Computed values

| Formula | Case | Functional | Remark | Result |
|---|---|---|---|---|
| low-cristobalite SiO2(101) with 4.9 single silanol groups per square nanometre | reaction O-Sb(OEt)2* + H2O → O-Sb(OH)(OEt)* + EtOH (co-reactant's ligand exchange; following O-H* + Sb(OEt)3 → O-Sb(OEt)2* + EtOH; the grafted Sb is bonded to one O of the surface), 1.63 nm² cell | ωB97M-V//r²SCAN+rVV10 with a CCSD(T) cluster correction | not checked against measurements | adsorption energy before reaction (negative if bound) -0.71 eV; reaction energy (from the separated reactants to the separated products) 0.31 eV; reaction energy (from the separated reactants to the adsorbed products, before desorption) 0.22 eV; desorption energy of the gaseous product 0.09 eV |
| a-Si3N4 surface at coverages of 4.3 nm⁻² for NH2 and 4.3 nm⁻² for NH | etch step (*N)2(*NH)Si(NH2) + HF(g) → (*N)(*NH)SiF(NH2) + *NH (HF breaking the Si-N back bond (to *N), with a neighbouring group of the surface as the proton's relay), at the Si that starts bonded to N at 1.71, N at 1.71, N at 1.81 and N at 1.85 Å, whose 1.85 Å bond breaks, 1.16 nm² cell | r²SCAN+rVV10 | not checked against measurements; a proton is already shared or passed in the adsorbed state; one patch of a glass that a learned potential made; one site of one small amorphous model; the surface is metastable, as it has a lower form | adsorption energy before reaction (negative if bound) -0.93 eV |
| otherwise bare β2(2×4)-reconstructed InAs(001) surface | reaction H2(g) + CH3* → H* + CH4(g) (exchange with a surface group; the molecule's H atom bonds to the surface group's C atom, and the rest of the molecule stays on the surface) at a surface In atom at the trench's edge, a neighbouring As bears H, 2.96 nm² cell | HSE06-D3(BJ)//r²SCAN+rVV10 | not checked against measurements | adsorption energy before reaction (negative if bound) -0.12 eV; reaction energy (from the separated reactants to the separated products) 0.07 eV; reaction energy (from the separated reactants to the separated products, at the best site found) -0.37 eV; reaction energy (from the separated reactants to the adsorbed products, before desorption) -0.22 eV; desorption energy of the gaseous product 0.29 eV |
| unterminated a-InGaZnO4 slab | etch step *GaCl + *O + HCl(g) → *GaCl-Cl + *O-H (HCl splitting its H-Cl bond; once the site has reacted with 1 HCl), at a site with one Ga that starts bonded to O at 1.82, O at 1.85, O at 1.87 and Cl at 2.14 Å, 1.16 nm² cell | RPBE//r²SCAN+rVV10 | not checked against measurements; one patch of a glass that a learned potential made | adsorption energy before reaction (negative if bound) -0.25 eV |